First-principles data

Formula & System & Functional & Remark & Δγ$_{GB}$ (specific resistance change from the clean GB) [fΩ m²] & RA [fΩ m²] & 1 − T̄ (T̄ = mean electron transmission probability) [%] & Area-normalized Landauer conductance [×10¹⁵ S/m²] \\
\hline
Zn at the symmetric Σ3 (111)[1-10] tilt GB in body-centered cubic Mo & substitutional (Mo replaced), solute loading 5.82 atoms per nm² & r²SCAN + Landauer transport & this method missed its lab check on pure metals' clean boundaries; the solute changed the boundary's structure; the functionals differ widely on the added resistance; may not be converged; the boundary changed form in its last relaxation & 0.065 & 0.852 & 50.8 & 0.5962 \\